First-principles data

orthorhombic Au5Pd (Cmmm) / r²SCAN (remark: without LO-TO splitting) / top optical phonon: 157 cm⁻¹
Gd3ScO (Pm-3m), at 4.5 GPa / SevenNet-0 (machine-learned potential) (remark: not the ground state; without LO-TO splitting) / top optical phonon: 179 cm⁻¹
Au2CdGeSeSTe2 (Cm) / r²SCAN (remark: without LO-TO splitting) / top optical phonon: 308 cm⁻¹
β-magnesium silver antimonide (P4/nmm), ε_biax = +1.5% in the (100) plane / r²SCAN (remark: without LO-TO splitting) / top optical phonon: 194 cm⁻¹
1T-SiTe2 (P-3m1), -1.2% biaxial strain in the (0001) plane / LDA (remark: without LO-TO splitting) / top optical phonon: 298 cm⁻¹
orthorhombic C3GeHf3Sn (Pmm2) / r2SCAN+rVV10 (remark: without LO-TO splitting) / top optical phonon: 684 cm⁻¹
TiW2Co (Imm2) / MACE-MPA-0 (machine-learned potential) (remark: without LO-TO splitting) / top optical phonon: 253 cm⁻¹
trigonal S2Se4Sn2Zr (P3m1), uniaxial strain ∥ [0001]: +1.2% / rVV10 (remark: without LO-TO splitting) / top optical phonon: 296 cm⁻¹
trigonal BGa2P3 (P3m1) / PET-OMAD-S (machine-learned potential) (remark: without LO-TO splitting) / top optical phonon: 712 cm⁻¹
tetragonal ordered Cd0.8Hg0.2Se (I-4) / PET-OMAD-S (machine-learned potential) (remark: without LO-TO splitting) / top optical phonon: 189 cm⁻¹
monoclinic sulphuric acid (H2SO4) (C2/c) / rVV10 (remark: without LO-TO splitting) / top optical phonon: 3070 cm⁻¹
monoclinic Ag2O4SiZn (Pc) / HSE06 (remark: without LO-TO splitting) / top optical phonon: 931 cm⁻¹